Simulation summary

* orthorhombic Sr₂VN₃ (Cmcm): r2SCAN meta-GGA mean Bader basin volume (Sr) 18.6 Å³, mean Bader basin volume (V) 8.1 Å³, mean Bader basin volume (N) 18.6 Å³
* monoclinic NaCrF₄ (P2₁/c): r2SCAN+U distance to the next valence band of its spin 0.02 eV
* monoclinic CsAgCrCl₆ (C2): r2SCAN+U+rVV10 mean Bader basin volume (Cs) 38.6 Å³, mean Bader basin volume (Ag) 16.8 Å³, mean Bader basin volume (Cr) 9.1 Å³, mean Bader basin volume (Cl) 30.2 Å³
* monoclinic BiHgO₂Br (P2₁/m): r2SCAN+rVV10 energy above hull 16 meV/atom, cohesive energy 3.04 eV/atom, density 8.48 g/cm³, formation energy with spin-orbit coupling -0.854 eV/atom
* trigonal LiTl₂RhBr₆ (P3̄m1): HSE06 hybrid DFT computed least direct gap 2.74 eV, computed band gap with spin-orbit coupling 2.51 eV, computed least direct gap with spin-orbit coupling 2.69 eV
* Sc3FeAl3Ge2 (P-62m): r2SCAN meta-GGA states at the Fermi level per eV per atom of its element (Sc 3d) 0.24, states at the Fermi level per eV per atom of its element (Fe 3d) 0.40, states at the Fermi level per eV per atom of its element (Al 3p) 0.044, states at the Fermi level per eV per atom of its element (Ge 4s) 0.002, states at the Fermi level per eV per atom of its element (Ge 4p) 0.029
* tetragonal RbAlF₄ (P4/mbm): r2SCAN meta-GGA shear modulus 36.4 GPa, Young's modulus 88.4 GPa, Poisson ratio 0.21, density 3.81 g/cm³, hydrostatic bulk modulus 51.5 GPa, universal anisotropy index 0.87
* monoclinic Ti₆TaMo₂ (C2/m): r2SCAN meta-GGA net moment 0.00 μB per atom
* triclinic C₁₀H₈Cl₃N₃OS (P1̄): r2SCAN+rVV10 mean Bader charge (C) 0.38 e, mean Bader charge (H) 0.04 e, mean Bader charge (O) -1.12 e, mean Bader charge (N) -1.34 e, mean Bader charge (S) 1.55 e, mean Bader charge (Cl) -0.19 e
* orthorhombic Hf₃ZrNi₂ (Cmcm): r2SCAN meta-GGA permittivity at 633 nm (ε1) -7.2, permittivity at 633 nm (ε2) 22
* hexagonal PuGa₂ (P6/mmm): r2SCAN meta-GGA net moment 1.93 μB per atom
* monoclinic Rb₂TiI₄F₂ (C2/m): r2SCAN+rVV10 energy of formation -1.99 eV per atom
* tetragonal Y₂Zn₃Ga₄Al (P4̄m2): r2SCAN meta-GGA volume 18.1 Å³ per atom
* orthorhombic Ti₂Zn (Cmcm): r2SCAN meta-GGA energy of formation -0.13 eV per atom
* monoclinic Pd₄Pt₃Au (C2/m): r2SCAN meta-GGA mean Bader charge (Pd) 0.13 e, mean Bader charge (Pt) -0.13 e, mean Bader charge (Au) -0.11 e
* orthorhombic Sr₃NbAs₃O (Pnma): r2SCAN+rVV10 shear modulus 23.1 GPa, Young's modulus 60.0 GPa, Poisson ratio 0.30, density 4.48 g/cm³, hydrostatic bulk modulus 48.5 GPa, universal anisotropy index 0.88